lone cobalt adatom on a pseudomorphic Re monolayer film on Ru(0001) | r2SCAN+rVV10 (remark: the added element's arrangement is assumed) | distance to the nearest Re atom (at the easiest hop's saddle) 2.41 Å | height above the clean surface's outermost atom (at the easiest hop's saddle) 1.96 Å | Bader charge (at the easiest hop's saddle) 0.17 e | magnitude of its Hirshfeld spin moment (at the easiest hop's saddle) 2.09 μB
gas-phase ligand transfer Pt(acac)2 + SiH$_2$Cl$_2$ -> PtH(acac) + SiHCl$_2$OC(CH$_3$)(CHC(CH$_3$)(O)), acac: acetylacetonate | ωB97M-V//ωB97X-D3(BJ) (remark: not checked against measurements) | activation enthalpy at 298 K (from separated reactants, singlet path) 101.6 kJ/mol
amorphous ternary oxide containing indium and gallium in a mole ratio of 3 to 1, In atom (bonded to 5 O at 2.08 to 2.28 Å), quenched, defect-free, sample ID 8 | HSE06 on r2SCAN geometries (remark: such values missed their lab check, which had only other elements; a learned potential made the glass) | quadrupole coupling C_Q of ¹¹⁵In -272 MHz
monoclinic HfO$_2$ (space group P2$_1$/c, #14), S$_{O}$-Ta$_{Hf}$ complex, charge 0, spin 1/2, on the O site with 3 Hf at a mean 2.08 Å, about C1 symmetry, nucleus: S with 1 Ta at 2.32 Å, 2 Hf at 2.38 to 2.53 Å and 1 O at 2.66 Å, part of the defect, 2.32 Å from the atom with the most spin | r2SCAN on HSE06 geometries (remark: the isotropic part lacks core polarization) | isotropic ³³S hyperfine coupling a -6.43 MHz | axial ³³S hyperfine coupling b (A∥ = a + 2b) 1.16 MHz
α-Al$_2$O$_3$(1$\bar{1}$02) (initially bare) after replacement of 1.6 O/nm² with 2 Br per O, reaction O(surface) + 2 HBr(g) → 2 Br(surface) + H2O(g), surface unit cell of 1.22 nm² | r2SCAN+rVV10 (remark: not checked against measurements; a rebuilt layer, which a real surface needn't reach) | mean reaction energy (from zero up to this coverage) -1.30 eV | mean reaction energy (from 0.8 per nm² up to this coverage) -1.45 eV
α-Ga$_2$O$_3$ (space group R$\bar{3}$c, #167), As$_{Ga}$, defect charge of +2 | PBEsol (partly with r2SCAN force constants) + T-matrix (remark: not checked against measurements; the defect's scattering is probably a little low; a charged defect's resonance can depend on the cell's size) | lowest resonant phonon-scattering frequency (sharp or broad, from the scattering phase shifts) 3.9 THz
bare Rh(111), band of the C-H stretch of CH bonded to two C and Ru (5 modes per cell) at the reacting site after the step RuCp2 → Ru(C5H5)* + C5H5*, 1.0 nm² cell | r2SCAN+rVV10 (remark: such values missed their lab check in r2SCAN+rVV10; the product may have lower forms) | harmonic wavenumber (intensity-weighted mean) 3237 cm-1 | anharmonic wavenumber (Morse estimate) 3111 cm-1 | harmonic wavenumber with D in place of H 2409 cm-1
additional C atom in a-Ti$_{42}$C$_{17}$N$_{41}$, in one cell, at the highest saddle of the easiest endless path, with nearby atoms N 1.37, Ti 2.12, Ti 2.16, Ti 2.68 Å away | r²SCAN (remark: a learned potential made the glass) | Bader charge of C 0.01 e | rough partial volume of C 2.1 Å³ | largest displacement of a host atom (one of C) 0.26 Å
tetragonal Al3 Ru2 (space group I4/mmm, #139), interstitial sulfur diffusion, in the (001) plane, along the fastest axis | RPBE + harmonic transition-state theory on rescaled r2SCAN geometries and vibrations (remark: not checked against measurements; most of the impurity would be trapped at vacancies, so a measured diffusivity would be lower) | log10 of the diffusivity in m²/s (100 °C) -35.3 | log10 of the diffusivity in m²/s (400 °C) -22.4 | log10 of the diffusivity in m²/s (800 °C) -16.4 | activation energy of diffusion (Arrhenius slope at 400 °C) 2.14 eV | log10 of the diffusion prefactor D0 in m²/s (400 °C) -6.4
bare Co(0001), surface Co atom (bonded to 9 Co, and to C of the adsorbate; level with the adsorbate-free surface's top heavy atom) beside intact adsorbed benzotriazole, coverage 1.19 per nm² | r2SCAN ΔSCF on r2SCAN+rVV10 geometries (remark: its lab check passed, but had no case like this; its calibration, in a metal, may not carry over; about the mean of a spin-split line) | core-level Co 2p3/2 binding energy (from the Fermi level, calibrated to one measured line) 778.31 eV
orthorhombic Sb2Se3 (space group Pnma), N on Se's site, on the 4c site with 3 Sb neighbours at a mean 2.87 Å, with the pure elements as reservoirs | r2SCAN+rVV10 with HSE06 band edges (remark: not checked against measurements) | formation energy with Fermi level in mid gap 2.01 eV | most stable charge with Fermi level in mid gap -1 e
one N atom on suspended 1H-MoS$_2$ monolayer with a closest-spaced top–bottom pair of S vacancies, in the landing configuration | r2SCAN+rVV10 | harmonic wavenumber of the guest with the sheet held still (highest mode) 681 cm-1 | harmonic wavenumber of the guest with the sheet held still (2nd highest mode) 676 cm-1 | harmonic wavenumber of the guest with the sheet held still (3rd highest mode) 437 cm-1